Computed values

Ni4Ge3Si (P2_1/m, no. 11) by DFT (r2SCAN) -> Ni 3d PDOS per atom integrated over occupied states 8.9, band center ε_3d − E_F of occupied Ni states -2.69 eV, Ge 4s PDOS per atom integrated over occupied states 1.5, band center ε_4s − E_F of occupied Ge states -9.26 eV, Ge 4p PDOS per atom integrated over occupied states 2.9, band center ε_4p − E_F of occupied Ge states -4.32 eV
Ce2LiHO3 (Immm, no. 71) by DFT (r2SCAN) -> Ce 5d PDOS per atom integrated over occupied states 1.3, cerium 5d band centre (filled states only, valence band top at zero) -5.15 eV, Ce 4f PDOS per atom integrated over occupied states 1.2, cerium 4f band centre (filled states only, valence band top at zero) -0.77 eV, O 2p PDOS per atom integrated over occupied states 4.9, oxygen 2p band centre (filled states only, valence band top at zero) -4.71 eV
TaW3 (R-3m) by DFT (r2SCAN) -> Ta 5d PDOS per atom integrated over occupied states 4.0, band center ε_5d − E_F of occupied Ta states -2.43 eV, W 5d PDOS per atom integrated over occupied states 4.9, band center ε_5d − E_F of occupied W states -2.65 eV
MnMoZr (Imma, no. 74) by DFT (r2SCAN) -> Zr 4d PDOS per atom integrated over occupied states 3.0, band center ε_4d − E_F of occupied Zr states -1.83 eV, Mo 4d PDOS per atom integrated over occupied states 5.4, band center ε_4d − E_F of occupied Mo states -2.31 eV, Mn 3d PDOS per atom integrated over occupied states 5.7, band center ε_3d − E_F of occupied Mn states -2.32 eV
Pd4Ca3Sb4 (Immm, no. 71) by DFT (r2SCAN) -> Pd 4d PDOS per atom integrated over occupied states 9.4, band center ε_4d − E_F of occupied Pd states -3.03 eV, Sb 5s PDOS per atom integrated over occupied states 1.7, band center ε_5s − E_F of occupied Sb states -9.75 eV, Sb 5p PDOS per atom integrated over occupied states 4.0, band center ε_5p − E_F of occupied Sb states -3.04 eV
NbMnBa2O6 (Pnma, no. 62) by r²SCAN+U -> O 2p PDOS per atom integrated over occupied states 5.1, oxygen 2p band centre (filled states only, valence band top at zero) -2.80 eV
PbLiRbCl4 (P2_1/m, no. 11) by r²SCAN+rVV10 -> Rb 4p PDOS per atom integrated over occupied states 6.0, rubidium 4p band centre (filled states only, valence band top at zero) -8.87 eV, Pb 6s PDOS per atom integrated over occupied states 2.0, lead 6s band centre (filled states only, valence band top at zero) -5.77 eV, Pb 6p PDOS per atom integrated over occupied states 1.2, Cl 3p PDOS per atom integrated over occupied states 5.6
SnLa3Sb2 (Immm, no. 71) by r²SCAN+rVV10 -> La 5d PDOS per atom integrated over occupied states 2.0, La 4f PDOS per atom integrated over occupied states 0.1, band center ε_4f − E_F of occupied La states -0.97 eV, Sn 5s PDOS per atom integrated over occupied states 1.5, band center ε_5s − E_F of occupied Sn states -6.36 eV, Sn 5p PDOS per atom integrated over occupied states 3.0
BiSr4S2 (Cmcm, no. 63) by r²SCAN+rVV10 -> Bi 6s PDOS per atom integrated over occupied states 1.8, bismuth 6s band centre (filled states only, valence band top at zero) -10.26 eV, Bi 6p PDOS per atom integrated over occupied states 4.9, bismuth 6p band centre (filled states only, valence band top at zero) -1.72 eV, S 3p PDOS per atom integrated over occupied states 5.4, sulfur 3p band centre (filled states only, valence band top at zero) -3.81 eV
MoTiCa2O6 (P-1, no. 2) by r²SCAN+U -> Ti 3d PDOS per atom integrated over occupied states 1.9, titanium 3d band centre (filled states only, valence band top at zero) -4.41 eV, Mo 4d PDOS per atom integrated over occupied states 3.8, molybdenum 4d band centre (filled states only, valence band top at zero) -4.05 eV, O 2p PDOS per atom integrated over occupied states 5.1, oxygen 2p band centre (filled states only, valence band top at zero) -3.67 eV
ZnC6H2O4N2·2H2O (P-1, no. 2) by r²SCAN+rVV10 -> N 2p PDOS per atom integrated over occupied states 3.4, nitrogen 2p band centre (filled states only, valence band top at zero) -4.67 eV, H 1s PDOS per atom integrated over occupied states 0.5, hydrogen 1s band centre (filled states only, valence band top at zero) -6.74 eV
MoTl2LiCl6 (R-3m, no. 166) by r²SCAN+U+rVV10 -> Tl 6s PDOS per atom integrated over occupied states 2.0, thallium 6s band centre (filled states only, valence band top at zero) -3.38 eV, Tl 6p PDOS per atom integrated over occupied states 0.7, Mo 4d PDOS per atom integrated over occupied states 4.6, molybdenum 4d band centre (filled states only, valence band top at zero) -2.68 eV, Cl 3p PDOS per atom integrated over occupied states 5.5
AgSb2TeS3 (R-3m, no. 166) by r²SCAN+rVV10 -> Ag 4d PDOS per atom integrated over occupied states 9.8, band center ε_4d − E_F of occupied Ag states -4.01 eV, Sb 5s PDOS per atom integrated over occupied states 1.9, band center ε_5s − E_F of occupied Sb states -8.68 eV, Sb 5p PDOS per atom integrated over occupied states 2.4, Te 5s PDOS per atom integrated over occupied states 1.9
ThCe4O9 (I-4, no. 82) by r²SCAN+U -> Th 5f PDOS per atom integrated over occupied states 0.6, band center ε_5f − E_F of occupied Th states -3.50 eV, O 2p PDOS per atom integrated over occupied states 4.7, band center ε_2p − E_F of occupied O states -3.76 eV
Ti2O6P (C2/m, no. 12) by r²SCAN+U -> Ti 3d PDOS per atom integrated over occupied states 2.0, titanium 3d band centre (filled states only, valence band top at zero) -4.70 eV, P 3p PDOS per atom integrated over occupied states 1.0, phosphorus 3p band centre (filled states only, valence band top at zero) -8.22 eV, O 2p PDOS per atom integrated over occupied states 5.0, oxygen 2p band centre (filled states only, valence band top at zero) -5.49 eV
Ru4NiP3 (P6_3mc, no. 186) by DFT (r2SCAN) -> Ni 3d PDOS per atom integrated over occupied states 8.8, band center ε_3d − E_F of occupied Ni states -2.28 eV, Ru 4d PDOS per atom integrated over occupied states 7.4, band center ε_4d − E_F of occupied Ru states -2.80 eV, P 3p PDOS per atom integrated over occupied states 3.3, band center ε_3p − E_F of occupied P states -5.65 eV